* low-density amorphous InGaZnO$_{4}$ (4.75 g/cm³), O atom (bonded to 1 In and 3 Zn; 3.04 Å from the defect) at an O vacancy (charge +2; the missing O was bonded to 1 Ga and 2 Zn; nearest metals Ga at 2.5 Å, Zn at 2.8 Å, Zn at 2.9 Å, In at 3.0 Å and Ga at 3.7 Å): LAK on r2SCAN geometries (remark: such values missed their lab check; a learned potential made the glass) quadrupole coupling C_Q of ¹⁷O -2.37 MHz